Simulation summary

According to r2SCAN, Pd4Ag2AlGa (No. 47) (superlattice with 1/1 periodicity) has a formation energy of -0.54 eV per atom.

According to HSE06, Ta2Rh2Cu2Ni3Pt3 (No. 160) (superlattice with 1/1 periodicity) has a formation energy of -0.16 eV per atom.

At the LDA level, CrHfN2 (No. 141) shows a formation energy of -1.36 eV per atom.

According to r2SCAN+D3(BJ)-ATM, Pd2AgAl (No. 123) has a formation energy of -0.63 eV per atom.

At the r2SCAN level, Rh2Cu3Ni3 (Pmmn) (2 + 2 superlattice) (remark: doubtful: it includes the strain energy of another functional's geometry) shows a formation energy of 0.05 eV per atom.

According to PBEsol, BaSrCu6Si2 (No. 115) (superlattice with 1/1 periodicity) has a formation energy of -0.18 eV per atom.

At the PET-OMat-S (machine-learned potential) level, Fe2CoPt (I4/mmm) shows a formation energy of -0.10 eV per atom.

According to RPA@r2SCAN, TiBr2I2 (Cmmm) has a formation energy of -1.13 eV per atom.

At the HSE06 level, a sheet of Mn2SSe2 (remark: doubtful: it includes the strain energy of another functional's geometry) shows a formation energy of -0.71 eV per atom.

At the r2SCAN+rVV10 level, NiPtAu2Ag4 (No. 6) (superlattice with 1/1 periodicity) (remark: doubtful: it includes the strain energy of another functional's geometry) shows a formation energy of 0.05 eV per atom.

At the r2SCAN+rVV10 level, WB4 (Immm) (remark: doubtful: it includes the strain energy of another functional's geometry) shows a formation energy of -0.13 eV per atom.

At the PBEsol level, CuHg2GaS4 (No. 121) shows a formation energy of -0.40 eV per atom.

According to HSE06, Ir4CoPtNi2 (No. 115) (superlattice with 2/2 periodicity) has a formation energy of 0.18 eV per atom.

At the SevenNet-l3i5 (machine-learned potential) level, AgAuC2O6 (R-3) (1 + 1 superlattice) shows a formation energy of -0.77 eV per atom.

At the PET-OMat-S (machine-learned potential) level, TaWRh4Ni2 (No. 38) (superlattice with 1/1 periodicity) shows a formation energy of -0.37 eV per atom.

According to rev-vdW-DF2, Ti2Mo2S5Se3 (No. 8) has a formation energy of -1.00 eV per atom.

According to MACE-MPA-0 (machine-learned potential), TiNbC (No. 156) (superlattice with 1/1 periodicity) has a formation energy of -0.62 eV per atom.

At the r2SCAN+SOC level, HfZrAl (No. 12) (superlattice with 2/2 periodicity) (remark: doubtful: it includes the strain energy of another functional's geometry) shows a formation energy of -0.29 eV per atom.

According to PET-OMAD-S (machine-learned potential), Ru3P2 (No. 164) has a formation energy of -0.53 eV per atom.

According to PBEsol, PdAu2Se (No. 63) has a formation energy of 0.00 eV per atom.

At the LDA level, MoAsP (Pca21) (2 + 2 superlattice) (remark: doubtful: it includes the strain energy of another functional's geometry) shows a formation energy of -0.43 eV per atom.

According to r2SCAN, SrNiCuAu (No. 6) (superlattice with 1/1 periodicity) has a formation energy of -0.23 eV per atom.

At the HSE06 level, Sr2Pt6BC (No. 99) (superlattice with 2/2 periodicity) shows a formation energy of -0.49 eV per atom.

At the OFR2 level, La2AgPb (No. 225) (remark: doubtful: it includes the strain energy of another functional's geometry) shows a formation energy of -0.49 eV per atom.